First-principles data

formula; space group; functional; result
IrOsMo; P2/m, No. 10; r2SCAN; E_form -0.21 eV atom⁻¹
Ti4InSnN2; P-6m2; r2SCAN; volume per atom 14.3 Å³/atom
SnRb4SeCl4; C2/m, No. 12; HSE06; computed bandgap energy 2.42 eV
Ti2La2O5Se2; I4/mmm, No. 139; HSE06; E_form -2.99 eV atom⁻¹